Computed values

* Ru adatom on a pseudomorphic monolayer of Cu on Ru(0001): r²SCAN+rVV10 (remark: the adatom is metastable, as it's lower once it enters or rearranges the surface; it's partly embedded in the top layer; the added element's arrangement is assumed) nearest-neighbour distance to Ru at the preferred adsorption site 2.28 angstrom, h_ad at the global-minimum site (zero at the clean surface's outermost atom) 0.15 angstrom, Bader partial charge at the energetically preferred site -0.07 e, absolute Hirshfeld spin moment of the adatom at its most stable site 0.00 μB